Simulation summary

An O–O defect pair (O_P–O_P) in InP (indium phosphide) (charge 0, C2v symmetry, local vibrational mode: the 3rd highest of 5, shared by the defect's O and O) was studied in r2SCAN (remark: less sure, as it changed much with one k-point), where its ¹⁶O → ¹⁸O isotope shift of the harmonic frequency (both defect O atoms substituted) equals -16.8 cm^-1.
a free-standing (112) slab of tetragonal (P42/nmc) ZrO2 with 8 cation layers (top and bottom surfaces each with 3 HF added per 37 Å², Miller indices of the 3.6 × 3.6 × 5.2 Å cell) was studied in LDA on r2SCAN+rVV10 geometries (remark: not checked against measurements; the bare film is only metastable; it may have no barrier to the lower form; only metastable), where its total-energy change on adsorption per HF added to the pristine slab (negative if stabilizing) equals -2.284 eV.
The reaction O-H* + Si3H8 → O-SiH2(SiH3)* + SiH4 (first ligand exchange) on OH-terminated amorphous SiO2 (4.1 OH nm⁻²) (cell area 1.45 nm²) was studied in RPBE//r2SCAN+rVV10 (remark: not checked against measurements; one patch of a glass that a learned potential made), where its reactant Ead (negative for exothermic adsorption) equals 0.44 eV, its energy of the separated products relative to the separated reactants equals -0.51 eV, its ΔE_rxn from separated reactants to products still adsorbed on the surface equals -0.35 eV and its energy of desorption of the volatile reaction product equals -0.16 eV.
An O atom (bonded to 2 In and 1 Ga; 3.84 Å from the defect) at an O vacancy (charge 0; the missing O was bonded to 2 In and 1 Ga; nearest metals In at 1.7 Å, In at 1.9 Å, Ga at 2.0 Å, In at 3.6 Å and In at 3.8 Å) in amorphous InGaO_x (In/Ga = 2/1) was studied in r2SCAN (remark: such values missed their lab check; a learned potential made the glass), where its ¹⁷O NMR quadrupolar coupling parameter C_Q equals 4.65 MHz and its electric field gradient asymmetry parameter equals 0.36.
A N–Ga defect pair (N_O–Ga_Al) in θ-alumina (most stable geometry for each charge state) was studied in HSE06 (remark: not checked against measurements), where its ΔV_rel (q = -1, EF = EV) equals 6.0 Å^3, its trace of the relaxation volume tensor for q = -1, EF at the CBM equals -1.2 Å^3, its biaxial strain coefficient of the formation energy ((001) plane, tensile strain positive) in charge state -1, Fermi energy at the valence-band maximum equals -123 meV/% and its rate of change of formation energy with axial tensile strain, stress applied along [100] only, charge -1, electron chemical potential at the valence band maximum equals -40 meV/%.
An ordered monolayer of the thiol C6H6S (R-SH → RS* + ½ H2, R = phenyl) on adsorbate-free Al(111) surface (packing density 4.15 molecules/nm², 2 per supercell) was studied in BEEF-vdW on rev-vdW-DF2 geometries (remark: not checked against measurements; a thicker slab binds a little more weakly), where its monolayer formation energy per molecule from the uncoated substrate and the vapor (negative values favorable) equals -1.10 eV.
Lu on Hf's site next to W on Hf's site in monoclinic HfO2 in P21/c (charge -1, spin 1, about C1 symmetry, nucleus: Hf with 7 O at 2.00 to 2.28 Å, 3.39 Å from the atom with the most spin) was studied in r2SCAN on HSE06 geometries, where its integrated spin magnetization in the atom's Voronoi volume equals 0.014 electrons.
Within HSE06, a vacancy–In defect pair (V_Ga–In_Ga) in GaN (gallium nitride) (charge 0, spin 3/2, about Cs symmetry, nucleus: In with 4 N at 2.06 to 2.15 Å, part of the defect, 3.22 Å from the atom with the most spin) (remark: the isotropic part lacks core polarization) is found to have a smallest-magnitude principal value of the ¹¹⁵In hyperfine tensor of -23.6 MHz, an intermediate-magnitude principal value of the ¹¹⁵In hyperfine tensor of -25.6 MHz and an A(¹¹⁵In) principal value (largest in magnitude) of -26.2 MHz.
Within r2SCAN+rVV10, the reaction Sr-O + HF → Sr-F + H-O of one molecule with one Sr-O bond in vitreous SrTiO3 (one representative site: d(Sr–O) = 2.66 Å, attacked Sr neighbors 6 O, leaving O neighbors 1 Ti + 3 Sr, ∠Sr–O–X = 96°, 98°, 107° from this bond) (remark: a learned potential made the glass; the molecule falls apart with no barrier) is found to have a calculated Eg(Γ) of the product cell of 3.24 eV.
antipolar orthorhombic (Pbca) HfO2 with Ba on 6.25% of the cation sites and Mo on 6.25% of the cation sites (stress-free, one quasi-random Hf28Ba2Mo2O64 cell) was studied in LDA (remark: not checked against measurements), where its energy difference from the polar Pca2_1 phase, E − E(Pca2_1) equals -11.6 meV per formula unit.
An Y–C defect pair (Y_Zr–C_O) in ordered Hf0.5Zr0.5O2 in Pc (polar orthorhombic phase, Hf and Zr in alternate (001) planes, charge -1, at a 4-fold site of O, C1 symmetry, local vibrational mode: the only one, an asymmetric Hf-C-Zr stretch) was studied in RPBE at r2SCAN's lattice (remark: its lab check passed, but had no case like this), where its harmonic vibrational wavenumber equals 837 cm^-1.
the gas-phase ligand-exchange reaction TiH2I2 + BH3 → TiH3I + BH2I was studied in ωB97M-V//ωB97X-D3(BJ) (remark: not checked against measurements), where its enthalpy of reaction at 298 K equals 114.8 kJ/mol, its ΔG of reaction at 100 °C and 1 bar equals 110.1 kJ/mol, its ΔG of reaction at 200 °C and 1 bar equals 108.5 kJ/mol, its ΔG of reaction at 300 °C and 1 bar equals 106.7 kJ/mol and its ΔG of reaction at 400 °C and 1 bar equals 104.8 kJ/mol.